Simulation summary

formula & case & theory & remark & result \\
\hline
polar orthorhombic Hf0.5Zr0.5O2 (space group 29) with cation-site Ba at 3.12% and compensating O vacancies on 1.56% of the O sublattice & stress-free, one quasi-random Zr16Hf15BaO63 cell, uniform polarization reversal with oxygen crossing the cation planes, through Pbcm & LDA & not checked against measurements & ferroelectric switching barrier 141.4 meV per formula unit; energy difference between the reversed and initial states at fixed dopant positions 0.5 meV per formula unit; ferroelectric polarization P_s along c, half of the total reversal 2P_s 63.8 μC/cm2 \\
wurtzite-structure AlN containing 25 at.% magnesium and 25 at.% silicon relative to total cations & stress-free, one quasi-random Al24Mg12Si12N48 cell, uniform polarization reversal through the layered hexagonal structure & r2SCAN+rVV10 & not checked against measurements & ferroelectric switching barrier 268.5 meV per formula unit; energy difference between the reversed and initial states at fixed dopant positions 18.1 meV per formula unit; ferroelectric polarization P_s along c, half of the total reversal 2P_s 133.4 μC/cm2 \\
polar orthorhombic HfO2 (space group 29) with cation-site Mg at 3.12% and compensating O vacancies on 1.56% of the O sublattice & (001) film at -2% biaxial strain, one quasi-random Hf31MgO63 cell, uniform polarization reversal with oxygen crossing the cation planes, through Pbcm & r2SCAN+rVV10 & not checked against measurements & ferroelectric switching barrier 141.7 meV per formula unit; energy difference between the reversed and initial states at fixed dopant positions -0.1 meV per formula unit; ferroelectric polarization P_s along c, half of the total reversal 2P_s 65.7 μC/cm2 \\
wurtzite-structure AlN containing 25 at.% calcium and 25 at.% hafnium relative to total cations & stress-free, one quasi-random Al24Ca12Hf12N48 cell, uniform polarization reversal through the layered hexagonal structure & r²SCAN & not checked against measurements & ferroelectric switching barrier 114.6 meV per formula unit; energy difference between the reversed and initial states at fixed dopant positions -7.9 meV per formula unit; ferroelectric polarization P_s along c, half of the total reversal 2P_s 95.9 μC/cm2 \\
polar orthorhombic (Pca21) HfO2 with Be on 6.25% of the cation sites and compensating vacancies on 3.12% of the O sites & stress-free, one quasi-random Hf30Be2O62 cell, lowest unconstrained path found for polarization reversal in 32 formula units & LDA & not checked against measurements & ferroelectric switching barrier 37.2 meV per formula unit \\
polar orthorhombic ZrO2 (space group 29) with a cation-site Sn fraction of 18.8% & stress-free, one quasi-random Zr26Sn6O64 cell, uniform polarization reversal through the tetragonal structure & LDA & not checked against measurements & ferroelectric switching barrier 30.3 meV per formula unit; energy difference between the reversed and initial states at fixed dopant positions 1.3 meV per formula unit; ferroelectric polarization P_s along c, half of the total reversal 2P_s 50.9 μC/cm2 \\
Sc,F-codoped polar orthorhombic HfO2 (Pca2₁) with Sc on 6.25% of cation sites and F on 3.12% of anion sites & stress-free, one quasi-random Hf30Sc2O62F2 cell, uniform polarization reversal with the polar and spacer layers swapping roles & r2SCAN+rVV10 & not checked against measurements; another path to the same state is lower & ferroelectric switching barrier 104.0 meV per formula unit \\
wurtzite-structure GaN containing 16.7 at.% calcium and 16.7 at.% zirconium relative to total cations & stress-free, one quasi-random Ga32Ca8Zr8N48 cell, uniform polarization reversal through the layered hexagonal structure & PBEsol & not checked against measurements & ferroelectric switching barrier 213.1 meV per formula unit; energy difference between the reversed and initial states at fixed dopant positions -2.6 meV per formula unit; ferroelectric polarization P_s along c, half of the total reversal 2P_s 113.2 μC/cm2 \\
wurtzite-structure GaN containing 12.5 at.% zinc and 4.17 at.% molybdenum relative to total cations & stress-free, one quasi-random Ga40Zn6Mo2N48 cell, lowest unconstrained path found for polarization reversal in 48 formula units & HSE06 on r2SCAN+rVV10 geometries & not checked against measurements & ferroelectric switching barrier 92.8 meV per formula unit \\
polar orthorhombic (Pca21) HfO2 with Gd on 6.25% of the cation sites, Ti on 3.12% of the cation sites and compensating vacancies on 1.56% of the O sites & stress-free, one quasi-random Hf29Gd2TiO63 cell, uniform polarization reversal through the tetragonal structure & HSE06 on r2SCAN+rVV10 geometries & not checked against measurements; the tetragonal structure is distorted & ferroelectric switching barrier 41.1 meV per formula unit \\
polar orthorhombic ZrO2 (space group 29) with cation-site Dy at 6.25% and compensating O vacancies on 1.56% of the O sublattice & stress-free, one quasi-random Zr30Dy2O63 cell, uniform polarization reversal through the tetragonal structure & r²SCAN & not checked against measurements & ferroelectric switching barrier 31.5 meV per formula unit; energy difference between the reversed and initial states at fixed dopant positions 15.3 meV per formula unit; ferroelectric polarization P_s along c, half of the total reversal 2P_s 46.2 μC/cm2 \\
polar orthorhombic HfO2 (space group 29) with a cation-site C fraction of 3.12% & stress-free, one quasi-random Hf31CO64 cell, uniform polarization reversal with oxygen crossing the cation planes, through Pbcm & r²SCAN & not checked against measurements & ferroelectric switching barrier 233.5 meV per formula unit; energy difference between the reversed and initial states at fixed dopant positions 0.0 meV per formula unit; ferroelectric polarization P_s along c, half of the total reversal 2P_s 71.2 μC/cm2 \\